Simulation summary

clean Si(100)-p(2×2) buckled-dimer surface after addition of 0.8 HBr per nm², recoil ejection of SiH from the surface, kick along the outward normal to the group SiH as a whole, which has 3 Si-Si bonds to the surface and whose Si lies 2.02 Å below the highest atom, 1.18 nm² cell at 0 K, one trajectory after a recoil of 8.174 eV by r²SCAN molecular dynamics -> change in potential energy ΔU at t = 7.47 fs 1.05 eV, change in potential energy ΔU at t = 15.62 fs 3.17 eV, change in potential energy ΔU at t = 26.1 fs 5.26 eV, change in potential energy ΔU at t = 39.28 fs 6.08 eV, change in potential energy ΔU at t = 56.06 fs 6.26 eV, change in potential energy ΔU at t = 76.09 fs 6.80 eV